Cu2O (Pn-3m, no. 224), face: (1 1 1), rich: O | r2SCAN+rVV10 | surface energy of the lowest termination of (111) at the O-rich limit: 0.76 J/m² | work function of the lowest termination of (111) at the O-rich limit: 5.24 eV
Dy2Sn2O7 (Fd-3m, no. 227), face: (1 1 1), rich: O | r²SCAN | surface energy of the lowest termination of (111) at the O-rich limit: 1.21 J/m²